ruthenium monoaluminide [Pm-3m, No. 221], random substitution of aluminum by niobium, 6.1 per 100 lattice sites, or 12% of the Al sites / GGA-PBEsol / root-mean-square displacement of atoms from their ideal lattice positions 0.04 Å / maximum principal strain relative to the perfect crystal at equal volume, in any cell, ±2 percentage points 0.2 %
molybdenum [Im-3m, No. 229], random substitution of molybdenum by rhodium, 3.0 per 100 lattice sites / GGA-PBEsol / root-mean-square displacement of atoms from their ideal lattice positions 0.03 Å / maximum principal strain relative to the perfect crystal at equal volume, in any cell, ±2 percentage points 0.1 %
NiAl [Pm-3m], randomly placed Zr atoms on Al sites, 11.8 per 100 lattice sites, or 24% of the Al sites / GGA-PBEsol / root-mean-square displacement of atoms from their ideal lattice positions 0.21 Å / maximum principal strain relative to the perfect crystal at equal volume, in any cell, ±2 percentage points 1.7 %
copper [Fm-3m, No. 225], random substitution of copper by tantalum, 2.9 per 100 lattice sites / GGA-PBEsol / root-mean-square displacement of atoms from their ideal lattice positions 0.05 Å / maximum principal strain relative to the perfect crystal at equal volume, in any cell, ±2 percentage points 0.8 %
elemental ruthenium [P63/mmc, No. 194], random substitution of ruthenium by antimony, 3.1 per 100 lattice sites / GGA-PBEsol / root-mean-square displacement of atoms from their ideal lattice positions 0.05 Å / maximum principal strain relative to the perfect crystal at equal volume, in any cell, ±2 percentage points 0.3 %
Ir [Fm-3m], randomly placed V atoms on Ir sites, 12.0 per 100 lattice sites / GGA-PBEsol / root-mean-square displacement of atoms from their ideal lattice positions 0.04 Å / maximum principal strain relative to the perfect crystal at equal volume, in any cell, ±2 percentage points 0.1 %